Simulation summary

tetragonal Sr₁₀Co₄N₉ (strontium cobalt nitride) (space group P4/n, #85) by DFT-r2SCAN => average volume per atom 20 Å3/atom
monoclinic Cu₁₆Cd₈GeSi₈Te₇S₂₄ (space group Cm, #8) by r2SCANh => average volume per atom 21 Å3/atom
Li3Ga3N4 (space group I-42m) by DFT-HSE06 => average volume per atom 10 Å3/atom
hexagonal Ni₃Al₂GeSe₄ (space group P6₃/mmc, #194) by r2SCAN+rVV10 => average volume per atom 19 Å3/atom
tetragonal NbVO₅ (niobium vanadium oxide) (space group P4/n, #85), spin-unpolarized by r2SCAN+rVV10 => average volume per atom 13 Å3/atom
monoclinic InNbO₃ (indium niobium oxide) (space group P2₁/c, #14) by r2SCAN+rVV10 => average volume per atom 14 Å3/atom
tetragonal KGa₃Ge (potassium gallium germanide) (space group I4mm, #107) by r2SCAN+rVV10 => average volume per atom 21 Å3/atom
W3Sb2O12 (space group P63) by r2SCAN+U+rVV10 => average volume per atom 16 Å3/atom